1. famatinite (Cu3SbS4), Ag_Sb, 1 of 4 replaced: r²SCAN density of states within about 0.4 eV of the Fermi level 0.425 states/eV per atom
2. In2Ga2SeS3 (space group Fmm2): PET-OMat-S (machine-learned potential) volume 25 Å³/atom
3. lanthanum palladium nickel boride (LaPdNi3B) (space group P6/mmm, No. 191), Mn_Ni, 1 of 18 replaced: r²SCAN lattice constant a 5.182 Å, lattice constant c 7.176 Å, mean distance from the doped site to its 2 nearest neighbours 2.194 Å, change in volume per atom 0.985 %
4. platinum cobalt germanide (PtCoGe), (010)-oriented film, roughly 9 angstroms thick, using the ordered phase's crystallographic axes: optB88-vdW theoretical band gap 0.0 eV
5. Mn5Si3-type Y5Si3: optB86b-vdW density of states within about 0.4 eV of the Fermi level 0.671 states/eV per atom
6. RuBiAs (space group P21/c), (010) surface, 9.7 Å film: HSE06 (remark: doubtful: it includes the strain energy of another functional's geometry) surface energy 0.9 J/m2
7. intermetallic Fe2Co5Pt (space group R3m, No. 160): BEEF-vdW (remark: doubtful: it includes the strain energy of another functional's geometry) formation energy 0.1 eV/atom
8. intermetallic Fe3Co3Pt (space group I4mm, No. 107): EV93 theoretical band gap 0.0 eV
9. intermetallic Ti4Ir2Co (space group R-3m, No. 166), V_Ti^0 (7-fold site), 28-site supercell: HSE03 (remark: doubtful) net spin moment of the cell 3.501 μB
10. intermetallic ZrPd2Al5, (100)-oriented film, roughly 10 angstroms thick, using the ordered phase's crystallographic axes: HISS density of states within about 0.2 eV of the Fermi level 0.255 states/eV per atom
11. vanadium telluride (VTe2) (space group P-3m1, No. 164), Zr_V, 1 of 9 replaced: rVV10 substitution energy -1.6 eV
12. V2Ti2O7 (space group C2/m), (010) surface, 4.3 Å film: HSE06 theoretical band gap 2.6 eV